r2SCAN+rVV10 gives the reaction O-Fe(C5H5)* + HCOOH → O-Fe(O2CH)* + CpH (co-reactant's ligand exchange; following O-H* + FeCp2 → O-Fe(C5H5)* + CpH; the grafted Fe is bonded to one O and one OH of the surface) on hydroxylated α-cristobalite SiO2(101) with 4.9 single silanols per nm² (1.63 nm² cell) (remark: this method missed its lab check on barriers) a barrier height referenced to the adsorbed state of 0.41 eV, a ΔE_TS with reactants at infinite separation as reference of -0.51 eV, a reverse barrier from the adsorbed products of 0.49 eV and an overall energy barrier including desorption (largest rise from any state to a later one) of 0.81 eV.
rev-vdW-DF2//r2SCAN+rVV10 predicts that the etch step (*Ge)(*GeH)GeF2 + HCl(g) → (*GeH)GeClF2 + *GeH (HCl breaking the Ge-Ge back bond; once the site has reacted with 1 HF) on (110)-oriented germanium in which every top surface atom carries one H atom (1.36 nm² cell) (remark: r2SCAN+rVV10 missed its lab check on barriers) has an E_act (adsorbed reactants → TS) of 1.59 eV, a saddle-point energy relative to the separated-reactant asymptote of 1.34 eV and a reverse barrier of 1.97 eV.